Calculated properties

1. gas-phase ion-pair formation e⁻ + YCl3(py) → YCl2(py)⁺ (rearranged) + Cl⁻ + e⁻, py: pyridine: ωB97M-V//ωB97X-D3(BJ) (remark: not checked against measurements) 0 K thermochemical threshold energy 7.28 eV
2. gas-phase dissociative electron attachment e⁻ + La(NHMe)3 → La(NHMe)2 + NHMe⁻: CCSD(T)//ωB97X-D3(BJ) (remark: not checked against measurements) 0 K thermochemical threshold energy 3.22 eV
3. gas-phase dissociative ionization e⁻ + CoCp(CO)(OH2) → CoCp(CO)⁺ + H2O + 2 e⁻: r2SCAN-D4//ωB97X-D3(BJ) (remark: not checked against measurements; a ground state's spin is unsure) 0 K thermochemical threshold energy 7.88 eV
4. gas-phase dissociative electron attachment e⁻ + Sc(iPr)Cl2 → Sc(iPr)Cl + Cl⁻: r2SCAN-D4//ωB97X-D3(BJ) (remark: not checked against measurements) 0 K thermochemical threshold energy 1.83 eV
5. gas-phase dissociative electron attachment e⁻ + AsMe2(NEtMe) → AsMe(NEtMe)⁻ + CH3: ωB97M-V//ωB97X-D3(BJ) (remark: not checked against measurements) 0 K thermochemical threshold energy 1.91 eV
6. gas-phase dissociative ionization e⁻ + S(NHMe)(NEtMe) → S(NEtMe) + NHMe⁺ (rearranged) + 2 e⁻: ωB97M-V//ωB97X-D3(BJ) (remark: not checked against measurements) 0 K thermochemical threshold energy 8.20 eV
7. the gas-phase ion-pair formation e⁻ + Hf(NMe2)3(OSiH3) → Hf(NMe2)2(OSiH3)⁺ + NMe2⁻ + e⁻: r2SCAN-D4//ωB97X-D3(BJ) (remark: not checked against measurements) 0 K thermochemical threshold energy 9.14 eV
8. gas-phase DEA pathway of Ni(CO)3(PH3) with Ni(CO)2(PH3)⁻ as the ionic fragment and CO as the neutral fragment: CCSD(T)//ωB97X-D3(BJ) (remark: not checked against measurements; some of this molecule's thresholds have a large triples correction) 0 K thermochemical threshold energy 0.79 eV
9. gas-phase dissociative ionization e⁻ + MnCp(CO)(N2) → MnCp(N2)⁺ + CO + 2 e⁻: PBE0-D3(BJ)//ωB97X-D3(BJ) (remark: not checked against measurements; a ground state's spin is unsure) 0 K thermochemical threshold energy 6.86 eV
10. gas-phase dissociative electron attachment e⁻ + BMe3(OMe2) → BMe2(OMe2)⁻ (as loosely held pieces) + CH3: PBE0-D3(BJ)//ωB97X-D3(BJ) (remark: not checked against measurements) 0 K thermochemical threshold energy 4.31 eV
11. the gas-phase dissociative ionization e⁻ + TaCl5(AsH3) → TaCl4(AsH3)⁺ + Cl + 2 e⁻: CCSD(T)//ωB97X-D3(BJ) (remark: not checked against measurements) 0 K thermochemical threshold energy 10.47 eV
12. the gas-phase dissociative ionization e⁻ + WF6(thf) → WF6 + THF⁺ + 2 e⁻, thf: tetrahydrofuran: B2GP-PLYP-D3(BJ)//ωB97X-D3(BJ) (remark: not checked against measurements) 0 K thermochemical threshold energy 9.59 eV
13. gas-phase ion-pair formation e⁻ + Te(NMe2) → Te⁻ + NMe2⁺ (rearranged) + e⁻: CCSD(T)//ωB97X-D3(BJ) (remark: not checked against measurements) 0 K thermochemical threshold energy 5.72 eV
14. process e⁻ + SnCl4(PH3) → SnCl3(PH3)⁻ + Cl (DEA, gas phase, product anion as loosely associated fragments): CCSD(T)//ωB97X-D3(BJ) (remark: not checked against measurements) 0 K thermochemical threshold energy -0.68 eV
15. gas-phase dissociative ionization e⁻ + BMe3(thf) → BMe3 + THF⁺ + 2 e⁻, thf: tetrahydrofuran: PBE0-D3(BJ)//ωB97X-D3(BJ) (remark: not checked against measurements) 0 K thermochemical threshold energy 9.30 eV
16. the gas-phase dissociative ionization e⁻ + V(NtBu)Br3 → V(NtBu)Br2 + Br⁺ + 2 e⁻: r2SCAN-D4//ωB97X-D3(BJ) (remark: not checked against measurements; the double hybrid and the other functionals disagree) 0 K thermochemical threshold energy 15.03 eV
17. gas-phase dissociative ionization e⁻ + NbF5(OMe2) → NbF4(OMe2) + F⁺ + 2 e⁻: PBE0-D3(BJ)//ωB97X-D3(BJ) (remark: not checked against measurements) 0 K thermochemical threshold energy 22.69 eV
18. gas-phase dissociative electron attachment e⁻ + HfCp(NMe2) → HfCp + NMe2⁻: CCSD(T)//ωB97X-D3(BJ) (remark: not checked against measurements; spin-contaminated) 0 K thermochemical threshold energy 3.31 eV
19. gas-phase ion-pair formation e⁻ + Ti(CH2tBu)Cl3 → Ti(CH2tBu)Cl2⁺ (rearranged) + Cl⁻ + e⁻: B2GP-PLYP-D3(BJ)//ωB97X-D3(BJ) (remark: not checked against measurements) 0 K thermochemical threshold energy 7.65 eV
20. dissociative electron ionisation of an isolated Cr(CO)4(PF3) molecule into Cr(CO)4⁺, neutral PF3 and 2 outgoing electrons: B2GP-PLYP-D3(BJ)//ωB97X-D3(BJ) (remark: not checked against measurements; a ground state's spin is unsure) 0 K thermochemical threshold energy 9.66 eV
21. gas-phase dissociative ionization e⁻ + Cr(C2Me2)(CO)4 → Cr(CO)4⁺ + MeC≡CMe + 2 e⁻, C2Me2: 2-butyne: ωB97M-V//ωB97X-D3(BJ) (remark: not checked against measurements; far from the other functionals; a ground state's spin is unsure) 0 K thermochemical threshold energy 8.18 eV
22. HfCl3(PH3)⁺ formation from gas-phase HfCl4(PH3) (e⁻ + HfCl4(PH3) → HfCl3(PH3)⁺ + Cl + 2e⁻): CCSD(T)//ωB97X-D3(BJ) (remark: not checked against measurements) 0 K thermochemical threshold energy 11.19 eV
23. electron-induced dipolar dissociation of gaseous HfCl4(C2H4) into Cl⁻ and HfCl3(C2H4)⁺: CCSD(T)//ωB97X-D3(BJ) (remark: not checked against measurements) 0 K thermochemical threshold energy 7.74 eV
24. gas-phase ion-pair formation e⁻ + ZrCl2(NEtMe) → ZrCl2⁻ + NEtMe⁺ (rearranged) + e⁻: CCSD(T)//ωB97X-D3(BJ) (remark: not checked against measurements) 0 K thermochemical threshold energy 7.90 eV